compound  symmetry  system  method  remark  result
face-centered cubic gold (001) surface  -  8.3 Å thick  PBE  -  mean nearest-neighbour distance 2.917 Å; z_max − z_min of the slab's atomic positions 6.172 Å; shortest interatomic contact 2.917 Å
Ga₂O₃ (gallium sesquioxide)  P1̄  point defect V(O)× (site 3 of 3), 30-atom supercell  PBE  -  average outward displacement of the defect's nearest neighbors -0.079 Å; greatest distance moved by any host atom 0.386 Å
HfTiV₂O₈  Cm  -  r2SCAN  -  formation energy per atom -3.1 eV/atom
HfNBr (hafnium nitride bromide)  Pmmn  point defect N(Br)×, 24-atom supercell  HSE06  -  theoretical energy gap between occupied and unoccupied states 1.617 eV; net μ_spin per cell 2 μB; largest on-site spin moment 1.147 μB
Mg₂ZnO₃ (001) surface  Immm  13.6 Å thick  PBE  -  valence band maximum below the vacuum level 4.4 eV
PtPdS₄  P2/m  isolated sheet, 2 ML  LDA  -  valence band maximum below the vacuum level 5.6 eV
Ti₃NbCN₃  R3m  -  r2SCAN  -  density of states N(E) averaged over approximately EF ± 0.4 eV 0.365 states/eV per atom
GaAlAs₂  P3m1  point defect V(As)× (next to 1 Al and 3 Ga), 32-atom simulation cell, +2.4% equibiaxial strain parallel to (0001)  AM05  doubtful  net μ_spin per cell 0.335 μB; largest on-site spin moment 0.046 μB
HgZn₃S₄  P4̄m2  point defect Bi(S) (next to 4 Zn), biaxially strained by +1.2% in the ordered crystal's own (001) plane, 1 out of 16  r2SCAN  doubtful  net μ_spin per cell 0.332 μB; largest on-site spin moment 0.061 μB
HfZr₂N₃ (101̄0) surface  P3̄m1  5.6 Å thick  PBE  -  theoretical electronic band gap 0.0 eV
Mg₃ZnIn₂  Amm2  -  r2SCAN  -  volume 22 Å³/atom
Mg₄CdZnO₆  P3̄m1  point defect Li(Zn), 1 of 4 replaced  HSE03  -  theoretical largest energy gap near the Fermi level 3.361 eV; theoretical energy gap between occupied and unoccupied states 0.000 eV; net μ_spin per cell 1 μB; largest on-site spin moment 0.115 μB